Simulation summary

Within TASK, C on N's site with added H near the interface of Al2O3 on GaN(0001) (1.5 Å deep in GaN, interface 1, Ga-face (0001) GaN/Al2O3) (remark: one site in one model; a metastable level in HSE06; includes a wider rearrangement of the stack; its depth differs with its charge; the same calculation in HSE06 missed its lab check) is found to have a +4/+3 CTL relative to the GaN VBM of 0.04 eV and a +3/+2 CTL relative to the GaN VBM of 0.50 eV.
Within HISS, near-interfacial oxygen vacancy in the HfO2/GaN(0001) system (HfO2/GaN interface #2 (N-polar, (000-1)), 1.9 Å on the amorphous HfO2 side, bonded to 2 Hf) (remark: one site in one model; a nearby site is lower; a lower state of another sort isn't counted; includes a wider rearrangement of the stack; not converged with the cell's size; a lower structure may be missing; the same calculation in HSE06 missed its lab check) is found to have a +2/-1 CTL relative to the GaN VBM of 4.05 eV.
an N vacancy near the interface of Al2SiO5 on GaN(0001) (0.8 Å into the GaN from interface 2, the N face, (000-1), of GaN against Al2SiO5) was studied in r²SCAN (remark: one site in one model; one charge is only metastable; includes a wider rearrangement of the stack; the same calculation in HSE06 missed its lab check), where its +1/0 CTL relative to the GaN VBM equals 2.80 eV, its +1/-1 CTL relative to the GaN VBM equals 2.77 eV and its 0/-1 CTL relative to the GaN VBM equals 2.73 eV.
Within r²SCAN, (V_N + H) near the interface of polar-oriented GaN with overlying SiO2 (3.9 Å deep in GaN, interface 1, Ga-face (0001) GaN/SiO2) (remark: one site in one model; a metastable level in HSE06; the same calculation in HSE06 missed its lab check) is found to have a +1/0 CTL relative to the GaN VBM of 1.37 eV.
Within HSE06, a near-interface interstitial H atom in the Si3N4-on-GaN(1-100) stack (2.2 Å from interface 2 on the GaN side, binds 1 N when charged +1 and 3 Ga when charged -1) (remark: one site in one model; a metastable level; its rebonding leaves an atom further out short of a bond; the defect moves or rebonds away from this site; the H stays a proton, with its electrons on the stack's own atoms; this method missed its lab check) is found to have a 0/-1 CTL relative to the GaN VBM of 2.76 eV, a conduction band minimum of GaN minus the (0/-1) charge transition level of 0.45 eV, a (0/-1) charge transition level above the VBM of amorphous Si3N4 of 1.77 eV and a depth of the (0/-1) defect level below the conduction band edge of amorphous Si3N4 of 2.68 eV.